compound  symmetry  case  theory  result
B10 C3 Gd2 Hf5  Cmmm, no. 65  -  r2SCAN  bulk elastic modulus 215 GPa
Ta5V7B8  Amm2  -  r2SCAN  bulk elastic modulus 271 GPa
Na2 Ni2 O5 Ti1  Cm, no. 8  -  r2SCAN+U  max. atomic moment 1.66 μ_B; magnetization 0.00 T; FM stabilisation energy against the most favourable competing order -12 meV per magnetic atom
Os1 Pa2 Se1  R-3m, no. 166  -  r2SCAN  bulk elastic modulus 105 GPa
CuCo3Ru4O12  Im-3  -  r2SCAN  net magnetization 0.00 μB per atom
KHgBi  P63/mmc  -  r2SCAN  volume per atom 37.1 Å³ per atom
Eu1 Ga1 O4 Zn1  R3m, no. 160  U: 5, valence: 3  r2SCAN+U, with Eu³⁺ and U = 5 eV  position of the highest occupied 4f level (r2SCAN+U) -3.4 eV; bottom of the unoccupied 4f states (r2SCAN+U) 2.4 eV
Li3Ni2Mn3O8  C2/m  -  r2SCAN+rVV10  max. atomic moment 3.26 μ_B; magnetization 0.00 T; FM stabilisation energy against the most favourable competing order -34 meV per magnetic atom
Co1 Ge1 Ir2  I4/mcm, no. 140  -  r2SCAN  E_f -0.07 eV/atom
Cl2 F1 Ti1  Immm, no. 71  -  r2SCAN  max. atomic moment 0.64 μ_B; magnetization 0.00 T; FM stabilisation energy against the most favourable competing order -24 meV per magnetic atom
LiSr2AlS4  P21  -  PBE  E_f -1.71 eV/atom
Pt1 Sc1 Sn1  P-62m, no. 189  -  r2SCAN  bulk elastic modulus 130 GPa
Cr5 Na1 Se8  P-1, no. 2  -  r2SCAN  volume per atom 20.7 Å³ per atom
As1 Na1 S1 Se1  Cc, no. 9  -  r2SCAN  volume per atom 24.6 Å³ per atom
NaP2N3F2  P3  -  HSE06  E_f -1.34 eV/atom
Mg2Ni3O8  R-3m  -  r2SCAN+U  calculated smallest valence-to-conduction band separation at the same k-point 2.00 eV